Simulation summary

| Crystal | Case | Theory | Remark | Result |
|---|---|---|---|---|
| polar Pca2₁ HfO₂ with cation-site fractions of 3.12% Al and 3.12% V | stress-free, single Hf₃₀AlVO₆₄ special quasirandom structure, lowest-barrier path found without constraints for polarization reversal in 32 formula units | r2SCAN meta-GGA | not checked against measurements | switching barrier 38.1 meV per formula unit |
| polar Pca2₁ ZrO₂ containing Zn on 3.12% of cation sites together with compensating O-site vacancies on 1.56% of O sites | ε = +2% (biaxial), (111) film, Zr₃₁ZnO₆₃ SQS supercell, uniform P reversal along the tetragonal-mediated path | r2SCAN meta-GGA | not checked against measurements | switching barrier 14.5 meV per formula unit; energy of the reversed state relative to the start, with the dopants left in place 5.7 meV per formula unit; spontaneous polarization (half the charge switched along c) 40.0 μC/cm² |